crystal; system; functional; remark; result
freestanding HfO₂ membrane with (112) faces and 8 cation layers, derived from the tetragonal P42/nmc polymorph; indexing cell 3.6 × 3.6 × 5.2 Å, biaxial strain: -3%, adsorbates: none; r2SCAN+rVV10; "not checked against measurements; it may have no barrier to the lower form; only metastable"; "surface energy (mean of both faces, relative to the equally strained crystal) 1.95 J/m^2; energy relative to the unstrained bulk monoclinic (P21/c) phase 715.0 meV per cation; E − E_min (E_min: lowest energy found for this film) 33 meV per cation; absolute value of the vacuum-level discontinuity across the film 0.00 eV"
freestanding ZrO₂ membrane with (112) faces and 7 cation layers, derived from the tetragonal P42/nmc polymorph; indices defined for lattice constants 3.6, 3.6, 5.2 Å, nothing adsorbed; r2SCAN on r2SCAN+rVV10 geometries; not checked against measurements; "surface energy (mean of both faces) 1.65 J/m^2; total energy relative to the bulk m-phase (P21/c) 624.2 meV per cation; bulk energy of the parent phase with respect to monoclinic P21/c bulk 79.8 meV per cation; absolute value of the vacuum-level discontinuity across the film 0.00 eV"